Computed values

AlTa<sub>6</sub>C<sub>3</sub>S<sub>6</sub> (space group C2/m) by r2SCAN → Fermi-level DOS projected onto Al 3p orbitals (per eV per Al atom) 0.039, Fermi-level DOS projected onto Ta 5d orbitals (per eV per Ta atom) 0.47, Fermi-level DOS projected onto C 2p orbitals (per eV per C atom) 0.052, Fermi-level DOS projected onto S 3p orbitals (per eV per S atom) 0.098
BaVN<sub>3</sub> (space group Cmcm) by r2SCAN → Fermi-level DOS projected onto Ba 5d orbitals (per eV per Ba atom) 0.023, Fermi-level DOS projected onto V 3d orbitals (per eV per V atom) 0.42, Fermi-level DOS projected onto N 2p orbitals (per eV per N atom) 0.051